First-principles data

We ran hybrid DFT (HSE06) on InGa₃AsSb₃ (Amm2) and found that its calculated band-gap energy is 0.53 eV.
We ran hybrid DFT (HSE06) on La₂Ni₂Au intermetallic (Cmmm) and found that its calculated band-gap energy is 0.00 eV.
We ran HISS on niobium germanide (Nb₈Ge) (Fmmm) and found that its calculated band-gap energy is 0.00 eV.
We ran DFT (LDA) on a two-dimensional crystal of Hf₂STe₃ (C2/m) (2 layers thick) and found that its calculated band-gap energy is 0.00 eV.
When Cs₂SnBr₂I₂ (I4/mmm) is calculated with B1WC, the calculated band-gap energy is 1.88 eV.
We ran DFT (r2SCAN) on BaTeSe2 (C2/c) and found that its calculated band-gap energy is 0.67 eV.
When a two-dimensional crystal of titanium chloride (TiCl₂) (R3m) (2 layers thick) is calculated with HSE06+D3(BJ), the calculated band-gap energy is 1.36 eV.
When Ir₂Rh intermetallic (P-3m1) is calculated with hybrid DFT (HSE06), the calculated band-gap energy is 0.00 eV.
We ran HSE12s on a (110)-oriented surface of TiNi₄ intermetallic (I4/m) (11.9 Å thick) and found that its calculated band-gap energy is 0.00 eV.
When the (100) surface of Au3Ag5 (I-4m2) (6.1 Å film) is calculated with hybrid DFT (HSE06), the calculated band-gap energy is 0.00 eV.
When the (11-20) surface of CrIr (P-6m2) (9.3 Å film) is calculated with TM, the calculated band-gap energy is 0.00 eV.
When TiGe2 (P6222) is calculated with HISS, the calculated band-gap energy is 0.00 eV. In the lab, TiGe2 (Fddd) shows a band gap of 0 eV (metallic, no gap).
We ran DFT (LDA) on a (100)-oriented surface of La₂OSe₂ (Cmc2₁) (6.2 Å thick) and found that its calculated band-gap energy is 1.60 eV.
We ran hybrid DFT (HSE06) on zirconium titanium nitride (Zr₂TiN₂) (C2/m) and found that its calculated band-gap energy is 0.00 eV.
When Ba5SrTi4O14 (Amm2) is calculated with hybrid DFT (HSE06), the calculated band-gap energy is 3.42 eV.
When a sheet of Ta2AgF12 (P-1) (2 layers) is calculated with HSE12s, the calculated band-gap energy is 0.00 eV.
When the (110) surface of YScRhPt (P4mm) (9.4 Å film) is calculated with HSE12s, the calculated band-gap energy is 0.00 eV.
When BaMgAu intermetallic (P-62m) is calculated with DFT (r2SCAN), the calculated band-gap energy is 0.00 eV.
When a (100) slab of CaPd₄In₂ intermetallic (slab thickness of about 8 Å, indexed in the ordered cell, In atoms nearest the surface replaced with Pb) is calculated with HISS, the calculated band-gap energy is 0.00 eV.
When the (101) surface of Zr3Fe2Au (P4/mmm) (11.8 Å film) is calculated with hybrid DFT (HSE06), the calculated band-gap energy is 0.00 eV.
When a (101)-oriented surface of BaCaPb intermetallic (P4/nmm) (8.9 Å thick) is calculated with HISS (remark: doubtful: the gap is so narrow that the bands may be crossed or inverted), the calculated band-gap energy is 0.11 eV.
When the (110) surface of SnPo (F-43m) (5.1 Å film) is calculated with HSE12, the calculated band-gap energy is 1.56 eV.
We ran DFT (LDA) on a (11-20)-oriented surface of calcium silver gold arsenide (Ca₂AgAuAs₂) (P-6m2) (4.4 Å thick) and found that its calculated band-gap energy is 0.58 eV.
When Be₂Si₂NAs₃ (C2) is calculated with GW (G0W0 from r²SCAN), the calculated band-gap energy is 1.52 eV.